First-principles data

OH-terminated m-HfO2(-111) (terminal OH: 2.3 nm⁻², bridging OH: 2.3 nm⁻²), surface O atom (bonded to 2 Hf, and to Hf of the adsorbate; 0.7 Å below the adsorbate-free surface's top heavy atom; one of 2 alike) beside the adsorbed product of the step O-H* + O-HfI3* → (O)2HfI2* + HI (earlier: HfI4 binds at O-H and loses I as HI), adsorbed at a surface density of 0.76 × 10¹⁴ per cm² by r2SCAN on r2SCAN+rVV10 geometries (remark: the product may have lower forms) => ground-state Bader charge of O -1.28 e, final-state Bader charge of O, including the core-hole charge -0.78 e, spread of the O 1s initial-state shifts across like atoms (highest minus lowest) 0.29 eV
InGaZnO4 [P2/m], V_In–Sn_In pair, Ga and Zn ordered in rows, charge -2, on the In site with 6 O at 2.15 to 2.21 Å and the In site with 6 O at 2.17 to 2.23 Å, atom: O with 1 Zn at 1.88 Å and 2 In at 2.06 Å, 2.4 Å from the defect by DFT (r2SCAN) => ground-state Bader charge of O -1.26 e, defect-induced change in the Bader charge on oxygen 0.02 e